DFT-PBEsol predicts that ordered Mg0.75Zn0.25O [Cmmm] has a lowest optical phonon frequency at Γ (imaginary shown as negative) of 156.4 cm^-1 and an average high-frequency dielectric constant of 3.592.
DFT-PBE predicts that anatase TiO2 [I41/amd] has a lowest optical phonon frequency at Γ (imaginary shown as negative) of 119.1 cm^-1, an average high-frequency dielectric constant of 6.716, a static refractive index n(0) averaged over directions of 2.592 and a refractive index difference n_e − n_o of -0.106. Measurements on TiO2 (I41/amd) find an electronic permittivity of 6.25 (anatase, at 600 nm), a refractive index of 2.49 (anatase, at 589 nm, bulk) and a size of the birefringence of 0.0732 (anatase, at 589 nm, 298 K).
DFT-PBE predicts that antifluorite dicalcium germanide has a lowest optical phonon frequency at Γ (imaginary shown as negative) of 156.0 cm^-1.
PET-OMat-S (machine-learned potential) predicts that ordered HfW0.5Mo0.5N2 [P4mm] has a lowest optical phonon frequency at Γ (imaginary shown as negative) of 71.07 cm^-1.
PET-MAD-S 1.6 (machine-learned potential) gives ordered Hg0.5Zn0.5S0.5Te0.5 [R3m] (at 2 GPa) a lowest optical phonon frequency at Γ (imaginary shown as negative) of 34.22 cm^-1.
DFT (r2SCAN) predicts that K4CdP2 [R-3m] (uniaxially strained by -1.6% along [11-20]) has a lowest optical phonon frequency at Γ (imaginary shown as negative) of 52.61 cm^-1.
WC gives Cd2AsCl [R3m] a lowest optical phonon frequency at Γ (imaginary shown as negative) of 22.08 cm^-1.
PET-OMat-S (machine-learned potential) gives ordered GeS0.5Te0.5 [Pm] (+1.6% biaxial (001) strain at constant perpendicular cell length) a lowest optical phonon frequency at Γ (imaginary shown as negative) of 74.18 cm^-1.
PBE+D3 predicts that BaGaGeH [P3m1] (+4.5% biaxial (11-20) strain at constant perpendicular cell length) has a lowest optical phonon frequency at Γ (imaginary shown as negative) of 78.11 cm^-1.
DFT (LDA) gives ordered Sn0.25Ge0.75 [P-4m2] a lowest optical phonon frequency at Γ (imaginary shown as negative) of 59.77 cm^-1.
AM05 predicts that Li2SnBr4Cl2 [I4/mmm] has a lowest optical phonon frequency at Γ (imaginary shown as negative) of -167.2 cm^-1.
DFT-PBE gives TiCrC2 [P4/mmm] (remark: not the ground state) a lowest optical phonon frequency at Γ (imaginary shown as negative) of 216.8 cm^-1.
DFT (LDA) predicts that a 2D form of aluminum trichloride (+2% equibiaxial in-plane strain) has a lowest optical phonon frequency at Γ (imaginary shown as negative) of 107.4 cm^-1.
BLYP gives ordered KCl0.5Br0.5 [R-3m] (-3% (0001) biaxial strain) a lowest optical phonon frequency at Γ (imaginary shown as negative) of 77.16 cm^-1.
DFT-PBE predicts that ordered Mg0.5Zn0.5Se [P3m1] (uniaxially strained by -0.5% along [1-100]) has a lowest optical phonon frequency at Γ (imaginary shown as negative) of 52.53 cm^-1, an average high-frequency dielectric constant of 5.865 and a static refractive index n(0) averaged over directions of 2.422.
rigid-ion Morse (force field) gives SiZrO4 [I-4m2] (-2.4% (001) biaxial strain) (remark: doubtful: it relaxed to a cell whose proportions differ from the given one's by over 8%) a lowest optical phonon frequency at Γ (imaginary shown as negative) of -71.77 cm^-1.
AIREBO (force field) gives cubic diamond (carbon) (+1.5% (001) biaxial strain) a lowest optical phonon frequency at Γ (imaginary shown as negative) of 1545 cm^-1.
MACE-MPA-0 (machine-learned potential) predicts that YLaSi2O7 [C2] has a lowest optical phonon frequency at Γ (imaginary shown as negative) of 69.75 cm^-1.
DFT-PBEsol predicts that BaCdSi2 [Amm2] has a lowest optical phonon frequency at Γ (imaginary shown as negative) of 63.24 cm^-1.
MACE-MPA-0 (machine-learned potential) predicts that NiIn3 [Immm] has a lowest optical phonon frequency at Γ (imaginary shown as negative) of 42.28 cm^-1.
MACE-MPA-0 (machine-learned potential) predicts that Sr3Ru2SnO9 [P4/mmm] has a lowest optical phonon frequency at Γ (imaginary shown as negative) of 52.86 cm^-1.
DFT-PBEsol predicts that cinnabar mercuric telluride (at 4 GPa) has a lowest optical phonon frequency at Γ (imaginary shown as negative) of 34.06 cm^-1.
PBE+D3(BJ) predicts that zinc tin nitride [R3m] has a lowest optical phonon frequency at Γ (imaginary shown as negative) of 90.17 cm^-1.
DFT-PBE predicts that a sheet of HfS2 (+3% biaxial strain in its plane) has a lowest optical phonon frequency at Γ (imaginary shown as negative) of 131.5 cm^-1.
SevenNet-0 (machine-learned potential) gives Ru2SbS [Pmm2] (remark: doubtful: it relaxed to a cell whose proportions differ from the given one's by over 8%) a lowest optical phonon frequency at Γ (imaginary shown as negative) of -103.9 cm^-1.
SevenNet-l3i5 (machine-learned potential) gives SnGePbSiO8 [Imm2] a lowest optical phonon frequency at Γ (imaginary shown as negative) of 65.48 cm^-1.
vdW-DF-C09 gives ordered K0.5Rb0.5H [P4/mmm] a lowest optical phonon frequency at Γ (imaginary shown as negative) of 45.36 cm^-1.
SevenNet-0 (machine-learned potential) gives MgAl2N2F2 [F-43m] a lowest optical phonon frequency at Γ (imaginary shown as negative) of -126.5 cm^-1.
PET-OMAD-S (machine-learned potential) predicts that ordered Al0.75In0.25P [P-43m] has a lowest optical phonon frequency at Γ (imaginary shown as negative) of 82.86 cm^-1.
MACE-MPA-0 (machine-learned potential) predicts that ordered Na0.75Li0.25Br [P-43m] has a lowest optical phonon frequency at Γ (imaginary shown as negative) of 40.83 cm^-1.
PET-OMat-S (machine-learned potential) gives Ga3PAsSb [Cm] a lowest optical phonon frequency at Γ (imaginary shown as negative) of 64.49 cm^-1.
MACE-MPA-0 (machine-learned potential) gives LuYO3 [P3m1] a lowest optical phonon frequency at Γ (imaginary shown as negative) of 111.1 cm^-1.